Calculated properties

With DFT-r2SCAN, we obtain for Ca migration by the interstitial mechanism in diamond cubic Si (Fd-3m) (path: the lowest for long-range travel, charge +2) a migration barrier of 1.61 eV.
Calculations on vacancy-assisted diffusion of substitutional Ti on Mg sites in periclase (MgO) (path: the lowest for long-range travel, charge 0) with DFT-PBEsol (remark: not checked against measurements) yield a migration barrier of 2.95 eV, an activation volume for migration (positive when the barrier increases with pressure) of 8.6 Å³, a rate of change of the diffusion barrier with equibiaxial tensile strain in the (001) plane, lowest value over orientations of -159 meV/%, a strain derivative of the migration barrier for biaxial strain in the (001) plane (tensile positive), maximum over orientations of -95 meV/%, a lowest (signed) strain coefficient of the migration energy among orientations, under uniaxial tension along [110] of -155 meV/% and an upper limit over orientations of the slope of hopping barrier versus tensile strain, uniaxial loading along [110] of 6 meV/%.
Calculations on Ru migration by the interstitial mechanism in BN (F-43m) (path: the lowest for long-range travel, charge +2) with DFT-r2SCAN (remark: not checked against measurements) yield a migration barrier of 3.66 eV, an activation volume for migration (positive when the barrier increases with pressure) of -1.6 Å³, a rate of change of the diffusion barrier with equibiaxial tensile strain in the (001) plane, lowest value over orientations of -53 meV/%, a strain derivative of the migration barrier for biaxial strain in the (001) plane (tensile positive), maximum over orientations of 133 meV/%, a lowest (signed) strain coefficient of the migration energy among orientations, under uniaxial tension along [110] of -78 meV/% and an upper limit over orientations of the slope of hopping barrier versus tensile strain, uniaxial loading along [110] of 110 meV/%.
Calculations on Mo diffusion by exchange with a vacancy in CoSi₂ (Fm3̄m, no. 225) (occupying the Co lattice site, associated with a missing Co atom) with PBEsol on r2SCAN geometries (remark: not checked against measurements; a structure wasn't relaxed in its final electronic state; an upper bound; activation energies built on it missed their lab check) yield an Em (3D) of 2.44 eV and a highest transition-state energy among the impurity hops, referenced to the ground-state impurity–vacancy complex of 1.28 eV.